formula & symmetry & functional & ρ$_{calc}$ [g/cm^3] & average distance from each atom to its closest neighbor [Å] & unit-cell edge length a [Å] & b lattice parameter [Å] & c [Å] & ⟨d⟩ from the B site to its 4 NNs [Å] \\
\hline
GaBPSb & Pmm2, #25 & PBE & 4.983 & 2.169 & 3.308 & 3.929 & 5.981 & 2.158 \\